interstitial hydrogen in amorphous indium gallium zinc oxide (In:Ga:Zn = 3:2:1), mean over O sites bonded to 3 In + 1 Zn
functional: r²SCAN
remark: a learned potential made the glass; not checked against measurements
ΔE vs the average O site for the +1 charge state: -0.03 eV

amorphous In-Ga-Zn oxide (In:Ga:Zn = 4:1:1), O atom (neighbours In at 2.18 Å (which has 5 O), In at 2.21 Å (6 O), In at 2.23 Å (6 O), Zn at 2.30 Å (5 O); 4.8 Å from the defect) at an O vacancy holding one H (charge 0; as H on metal; the missing O was bonded to 3 In and 1 Zn; nearest metals Zn at 1.6 Å, In at 2.1 Å, In at 2.2 Å, In at 3.6 Å and In at 3.6 Å)
functional: r²SCAN
remark: a learned potential made the glass; this form is never the stable one in HSE06
atomic s spin population ρs in the PAW sphere: 0.006 electrons
spin-up minus spin-down p occupancy of the atom's PAW sphere: 0.076 electrons